First-principles data

## m-phase Hf0.5Zr0.5O2 (P21/c) containing calcium at 3.12% and tantalum at 6.25% of all cations, fully relaxed, single Zr15Hf14Ta2CaO64 SQS
DFT (LDA) results
remark: not checked against measurements
computed band gap (counting any defect levels): 3.58 eV

## polar Pca2₁ Hf0.75Zr0.25O2 containing Ca on 3.12% of cation sites together with compensating O-site vacancies on 1.56% of O sites, no applied stress, one quasirandom Hf23Zr8CaO63 supercell, single-domain homogeneous reversal, Pbcm-mediated, O crossing from one side of the cation planes to the other
HSE06 on r²SCAN+rVV10 geometries results
computed band gap (at the transition state): 4.89 eV

## BaTiO3 in the perovskite structure with 6 Sr and 6 Hf substituting for Ba and Ti, respectively, per 8 f.u., one quasi-random supercell, relaxed to zero stress, SG Cc
HSE06 on r²SCAN+rVV10 geometries results
remark: not checked against measurements
computed band gap: 4.53 eV

## perovskite SrZrO3 with 2 Sc substituting for Zr and 1 O vacancy per 8 formula units, lowest-energy configuration found, zero stress, space group Pm
HSE06 on r²SCAN+rVV10 geometries results
remark: not checked against measurements
computed band gap: 4.58 eV

## planar-constrained hexagonal h-ZnO with 8.33% of the cations replaced by Co, fully relaxed, single Zn44Co4O48 SQS
DFT (LDA) results
remark: the same calculation in HSE06 missed its lab check; a structure has almost no gap, so the k-mesh may be too coarse
computed band gap (counting any defect levels): 0.00 eV

## zincblende ZnS with 50% Cd cation substitution, fully relaxed, single Zn24Cd24S48 SQS
HSE06 on r²SCAN+rVV10 geometries results
remark: this method missed its lab check
computed band gap (counting any defect levels): 2.63 eV

## few-layer MoS2 (N = 6) with AbA BcB CaC BcB CaC BcB stacking, bottom-up stacking notation, uppercase anions
HSE06 on r²SCAN+rVV10 geometries results
remark: not checked against measurements
computed band gap: 1.45 eV

## polar o-HfO2 co-doped with cation-site Sc (3.12%) and anion-site H (1.56%), fully relaxed, single Hf31ScO63H SQS
HSE06 on r²SCAN+rVV10 geometries results
remark: not checked against measurements
computed band gap (counting any defect levels): 5.97 eV